{"formula": "GeSi7", "sg": "P2/c", "case": "neutral Ge interstitial (Ge_i), 32-atom simulation cell", "xc": "r²SCAN", "largest shift of a host atom [Å]": 1.426}
{"formula": "Sn3Sr5", "sg": "Fmmm", "case": "neutral Sn interstitial (Sn_i), 32-atom simulation cell", "xc": "r²SCAN", "largest shift of a host atom [Å]": 0.996}
{"formula": "Mg3Y3PdCuAl", "sg": "P3", "case": "neutral O interstitial, 27-atom cell", "xc": "r²SCAN", "largest shift of a host atom [Å]": 0.265}
{"formula": "AlMo2WN4", "sg": "P3m1", "case": "neutral H interstitial (H_i), 32-atom simulation cell", "xc": "r²SCAN", "largest shift of a host atom [Å]": 0.061}
{"formula": "NbTaC2", "sg": "P31m", "case": "neutral Nb interstitial (Nb_i), 36-atom simulation cell", "xc": "r²SCAN", "largest shift of a host atom [Å]": 1.383}
{"formula": "Hg6CdTe7", "sg": "P1", "case": "neutral Hg interstitial (Hg_i), 28-atom simulation cell", "xc": "PBEsol", "largest shift of a host atom [Å]": 0.206}
{"formula": "FeCd4OSe4", "sg": "I-4", "case": "neutral H interstitial (H_i), 30-atom simulation cell", "xc": "r²SCAN", "largest shift of a host atom [Å]": 1.033}
{"formula": "SnGe11Si2", "sg": "Cm", "case": "neutral Si interstitial (Si_i), 42-atom simulation cell", "xc": "r²SCAN", "largest shift of a host atom [Å]": 2.468}
{"formula": "TeBr4", "sg": "C2/c", "case": "neutral He interstitial (He_i), 30-atom simulation cell", "xc": "r2SCAN+D3(BJ)", "largest shift of a host atom [Å]": 0.159}
{"formula": "ZnY4N3", "sg": "P6_3/mmc", "case": "neutral H interstitial (H_i), 48-atom simulation cell", "xc": "r²SCAN", "largest shift of a host atom [Å]": 0.092}
{"formula": "Al5Mn", "sg": "P-62m", "case": "neutral O interstitial (O_i), 36-atom simulation cell", "xc": "r²SCAN", "remark": "doubtful", "largest shift of a host atom [Å]": 0.251}
{"formula": "MgC2O4", "sg": "P2_1/c", "case": "neutral Cu interstitial (Cu_i), 28-atom simulation cell", "xc": "r²SCAN", "largest shift of a host atom [Å]": 0.281}
{"formula": "Pt4Sc5Mg", "sg": "P4/mmm", "case": "neutral Sc-site vacancy (VSc) (site 2 of 3), 40-atom simulation cell", "xc": "r²SCAN", "largest shift of a host atom [Å]": 2.670}
{"formula": "In2CuAu7Sb2", "sg": "C2/m", "case": "neutral Cu interstitial (Cu_i), 24-atom simulation cell", "xc": "PBEsol", "remark": "doubtful: the cells may differ in a second way, such as a distortion that only some of them made, so their differences needn't come from the stated change", "largest shift of a host atom [Å]": 1.442}
{"formula": "Ta3Ti2Ge3", "sg": "P6_3/mcm", "case": "neutral antisite Ti on the Ta sublattice (TiTa), 32-atom simulation cell", "xc": "r²SCAN", "remark": "doubtful: the cells may differ in a second way, such as a distortion that only some of them made, so their differences needn't come from the stated change", "largest shift of a host atom [Å]": 0.225}
{"formula": "GaAgSc", "sg": "P31m", "case": "neutral H interstitial (H_i), 27-atom simulation cell", "xc": "r²SCAN", "largest shift of a host atom [Å]": 0.260}
{"formula": "Au2Pd5V", "sg": "I4/mmm", "case": "neutral H interstitial (H_i), 32-atom simulation cell", "xc": "r²SCAN", "largest shift of a host atom [Å]": 0.087}
{"formula": "berndtite (SnS2)", "sg": "P-3m1", "case": "neutral Sn interstitial (Sn_i), 27-atom simulation cell", "xc": "r2SCAN+D3(BJ)", "largest shift of a host atom [Å]": 0.440}
{"formula": "LiK2Sb", "sg": "Cmcm", "case": "neutral Li interstitial (Li_i), 32-atom simulation cell", "xc": "r²SCAN", "remark": "doubtful: the result may have an error that comes from the set-up or the analysis", "largest shift of a host atom [Å]": 1.696}
{"formula": "RuGaF6", "sg": "R-3", "case": "neutral Cu interstitial, 32-atom cell", "xc": "r²SCAN", "largest shift of a host atom [Å]": 0.173}
{"formula": "Zr4C2NO", "sg": "R-3m", "case": "neutral H interstitial (H_i), 32-atom simulation cell", "xc": "r²SCAN", "largest shift of a host atom [Å]": 0.229}
{"formula": "AlNiPtLa", "sg": "R3m", "case": "neutral Ni interstitial (Ni_i), 32-atom simulation cell", "xc": "r²SCAN", "largest shift of a host atom [Å]": 0.331}
{"formula": "Zn4Pt2Sr", "sg": "P4_2/mnm", "case": "neutral Sr interstitial (Sr_i), 28-atom simulation cell", "xc": "r²SCAN", "largest shift of a host atom [Å]": 0.730}
{"formula": "VZr2S4Te2", "sg": "Cm", "case": "neutral Li interstitial (Li_i), 27-atom simulation cell", "xc": "r2SCAN+D3(BJ)", "largest shift of a host atom [Å]": 0.101}